We ran PBE+U on LiV4Fe3O12 [R-3] and found that its volume is 10.3 A^3/atom.
When Hg2ZnTe3 [C2] (-1% biaxial strain in the (100) plane) is calculated with GGA-PBE, the calculated bandgap energy is 0.59 eV.